Calculated properties

formula, symmetry, case, method, remark, result
ZnHfF₆, #225, -, PBE0, without LO-TO splitting, top zone-centre optical mode 670 cm⁻¹
KTaTe₃, #62, -, r2SCAN meta-GGA, -, magnetization M 0.00 Bohr magnetons per atom
NiAs-type VTe, P63/mmc, temperature: 300, Boltzmann equation in r2SCAN, -, mean relative spectral width of the phonon modes at room temperature from Boltzmann transport theory at the r²SCAN level 0.68 %; coherence fraction κC/(κP + κC) at room temperature from r2SCAN BTE calculations 0.71 %
Li₂MgSiO₄ (lithium magnesium orthosilicate), #82, -, r2SCAN meta-GGA, -, formation energy -2.79 eV/atom
ZnGeN2, Pmc21, -, r2SCAN meta-GGA, -, rigidity modulus 102 GPa; modulus of elasticity 259 GPa
AlGe₂N₄, #122, -, r2SCAN meta-GGA, the magnetic order is undecided, magnetization M 0.14 Bohr magnetons per atom
ZnWN2, R3m, temperature: 300, r2SCAN meta-GGA, without scattering by electrons, "largest eigenvalue of κ_lat (r2SCAN, phonon BTE, T = 300 K) 25.41 W/(m K); isotopically pure average lattice thermal conductivity at room temperature (r2SCAN, BTE) 21.72 W/(m K); lattice thermal conductivity κa at room temperature from r2SCAN BTE calculations 25.41 W/(m K); lattice thermal cond. κ_latt ∥ b (T = 300 K, r2SCAN, Boltzmann eq.) 25.41 W/(m K); lattice thermal conductivity along the c axis at room temperature (BTE, r2SCAN) 11.66 W/(m K)"
Li₂Ca₃Ge₂Te₄Se₂, #166, -, r2SCAN meta-GGA, -, optical dielectric constant 9.28